Calculated properties

Sr₃MgTa₂O₉ in P3̄m1 by DFT (r2SCAN) (remark: has imaginary modes) -> wavenumber of the highest-lying longitudinal polar phonon 880 cm^-1
chalcopyrite-type LiPN₂ by DFT (r2SCAN) -> wavenumber of the highest-lying longitudinal polar phonon 1181 cm^-1